Simulation summary

NdNiGe3 [I4mm] was studied in r²SCAN, where its volume per atom equals 18.4 Å3/atom.
the TbCuS₂ (011) surface [No. 14] was studied in r²SCAN+rVV10, where its γ_surf equals 0.84 J/m².
Pb₃Sn₇O₂₀ [No. 65] was studied in r²SCAN, where its calculated bandgap equals 0.68 eV.
Within r²SCAN, NaMgSF [Pnma] is found to have a heat of formation of -2.27 eV atom⁻¹.
Y₇CuIr₁₆O₄₈ [No. 157] was studied in HSE, where its calculated bandgap equals 0.20 eV.
The (111) surface of TiZnAl2 [P4/mmm] was studied in RPBE, where its RPBE-calculated adsorption energy E_ads for CO equals -1.39 eV.
Ba₃Ir₂O₉ [No. 167] was studied in r²SCAN+rVV10, where its highest magnetic moment on any atom equals 0.94 μ_B, its saturation magnetic polarisation Js equals 0.00 T and its energy of the lowest non-ferromagnetic order relative to the ferromagnetic state equals -84 meV per magnetic atom.
Within r²SCAN+rVV10, Na₂CdTe₂ [No. 36] is found to have a heat of formation of -0.89 eV atom⁻¹.